Simulation summary

PBEsol+DMFT gives Zn substituting for Cu (site 2 of 2) in Cu4NiSi2S7 (space group P1) (1 in 8) a long-time d-shell moment in the paramagnet (maximum over sites) of 0.797 Bohr magnetons and an instantaneous d-shell moment (maximum over sites) of 1.050 Bohr magnetons.
PBEsol gives the (1 1 0) face of Ti5S4 (space group I4/m, tetragonal) (slab thickness = 6.6 Å) a work function Φ of 3.6 eV.